Computed values

Calculations on (CH3)3CN-covered Si-terminated Mo5Si3(110) (cell cross-section 1.01 nm^2) with rev-vdW-DF2 (remark: the surface itself rearranges; a forced packing, past saturation) yield a Φ(θ = 5.0 nm⁻²) of 3.52 eV and an average net Bader charge on each adsorbate at 5.0 nm^-2 of -1.30 e.
With RPBE on rescaled r2SCAN geometries, we obtain for an unsupported (100) film with a thickness of 0.63 nm, made of W [Im-3m] (4-atomic-layer-thick film) (remark: this method missed its lab check on elements' work functions) a work function of 3.94 eV.
With rev-vdW-DF2, we obtain for an adlayer of MeCp on Al/Sc-terminated Al3Sc(111) (cell cross-section 2.03 nm^2) a Φ(θ = 0.5 nm⁻²) of 4.15 eV, an average net Bader charge on each adsorbate at 0.5 nm^-2 of -0.60 e, a Φ(θ = 1.0 nm⁻²) of 3.98 eV, an average net Bader charge on each adsorbate at 1.0 nm^-2 of -0.61 e, a Φ(θ = 1.5 nm⁻²) of 3.85 eV and an average net Bader charge on each adsorbate at 1.5 nm^-2 of -0.62 e.
Calculations on an adlayer of RuCp on Ru(10-15) (1.35 nm² cell) with rev-vdW-DF2 yield a Φ(θ = 0.7 nm⁻²) of 4.36 eV, an average net Bader charge on each adsorbate at 0.7 nm^-2 of 0.09 e, a Φ(θ = 1.5 nm⁻²) of 4.07 eV, an average net Bader charge on each adsorbate at 1.5 nm^-2 of 0.01 e, a Φ(θ = 2.2 nm⁻²) of 3.87 eV and an average net Bader charge on each adsorbate at 2.2 nm^-2 of -0.01 e.
With rev-vdW-DF2//r2SCAN+rVV10, we obtain for H adsorbed on clean RuAl(110), coverage 8.0 nm⁻² (1.00 nm^2 surface supercell) (remark: r2SCAN+rVV10 missed its lab check on level shifts; r2SCAN+rVV10's magnetism here may be an artefact) a work function Φ of 5.05 eV and a change in work function from the unmodified surface of 0.12 eV.
With rev-vdW-DF2, we obtain for an adlayer of CN on Hf/N-terminated HfN(100) (1.03 nm² cell) (remark: lies above a mixture of thinner and denser layers in rev-vdW-DF2) a Φ(θ = 9.7 nm⁻²) of 7.24 eV and an average net Bader charge on each adsorbate at 9.7 nm^-2 of -0.65 e.
Calculations on an adlayer of NO on Si-terminated TiSi(210) (axes b < c < a) (0.97 nm² cell) with rev-vdW-DF2 (remark: at best metastable in rev-vdW-DF2) yield a Φ(θ = 5.1 nm⁻²) of 6.03 eV, an average net Bader charge on each adsorbate at 5.1 nm^-2 of -1.65 e, a Φ(θ = 6.2 nm⁻²) of 6.13 eV and an average net Bader charge on each adsorbate at 6.2 nm^-2 of -1.64 e.
With rev-vdW-DF2, we obtain for CHC-covered Al-terminated Al3Ti(110) (cell cross-section 1.4 nm^2) (remark: the surface itself rearranges; may be far too high, as forms that rebuild the surface were set aside) a Φ(θ = 8.6 nm⁻²) of 3.11 eV, an average net Bader charge on each adsorbate at 8.6 nm^-2 of -2.46 e, a Φ(θ = 11.4 nm⁻²) of 3.58 eV and an average net Bader charge on each adsorbate at 11.4 nm^-2 of -2.14 e.
With rev-vdW-DF2, we obtain for an adlayer of atomic Si on Si/Ti-terminated C54-TiSi2(131) (axes a < b < c) (1.11 nm² cell) a Φ(θ = 10.9 nm⁻²) of 4.85 eV, an average net Bader charge on each adsorbate at 10.9 nm^-2 of -0.12 e, a Φ(θ = 13.6 nm⁻²) of 4.72 eV, an average net Bader charge on each adsorbate at 13.6 nm^-2 of -0.10 e, a Φ(θ = 16.3 nm⁻²) of 4.49 eV and an average net Bader charge on each adsorbate at 16.3 nm^-2 of -0.10 e.
With rev-vdW-DF2//r2SCAN+rVV10, we obtain for S-adsorbed Cu(110) (θ = 16.7 S/nm², initially adsorbate-free surface) (0.72 nm^2 surface supercell) (remark: a rebuilt layer, which a real surface needn't reach; r2SCAN+rVV10 missed its lab check on level shifts) a work function Φ of 5.43 eV and a change in work function from the unmodified surface of 0.71 eV.
With r2SCAN+rVV10, we obtain for pseudomorphic Re/Al(110) (2-layer film) a work function Φ of 4.99 eV, a closest film–substrate contact to Al, first film layer of 2.72 Å, an absolute Hirshfeld spin moment per atom of the top layer of 0.00 μB and a surface-layer d-band centre with respect to the Fermi level of -0.60 eV.
Calculations on H-adsorbed Al(110) (θ = 26.7 H/nm², initially adsorbate-free surface) (0.90 nm^2 surface supercell) with r2SCAN+rVV10 (remark: a rebuilt layer, which a real surface needn't reach; this method missed its lab check on level shifts) yield a work function Φ of 3.32 eV and a change in work function from the unmodified surface of -0.86 eV.
Calculations on pseudomorphic Rh/Pd(110) (2-layer film) with r2SCAN+rVV10 (remark: the slab's magnetism may be an artefact) yield a work function Φ of 4.69 eV, a closest film–substrate contact to Pd, first film layer of 2.80 Å, a QTAIM (Bader) charge per atom of the first layer of 0.03 e, an absolute Hirshfeld spin moment per atom of the top layer of 1.29 μB and a surface-layer d-band centre with respect to the Fermi level of -1.76 eV.
Calculations on pseudomorphic Ag/Re(0001) (3-layer film) with r2SCAN+rVV10 yield a work function Φ of 4.64 eV, a closest film–substrate contact to Re, first film layer of 2.92 Å, a QTAIM (Bader) charge per atom of the first layer of -0.05 e, an absolute Hirshfeld spin moment per atom of the top layer of 0.00 μB and a surface-layer d-band centre with respect to the Fermi level of -4.56 eV.
With rev-vdW-DF2, we obtain for N-covered NbSi2(10-12) surface with Si termination (atomic N adlayer) (cell cross-section 1.53 nm^2) a Φ(θ = 0.7 nm⁻²) of 4.94 eV and an average net Bader charge on each adsorbate at 0.7 nm^-2 of -1.66 e.
With r2SCAN+rVV10, we obtain for initially bare Mo(110), after adsorbing 3.6 N per nm² (0.84 nm² cell) (remark: this method missed its lab check on level shifts) a work function Φ of 5.03 eV and a change in work function from the unmodified surface of 0.37 eV.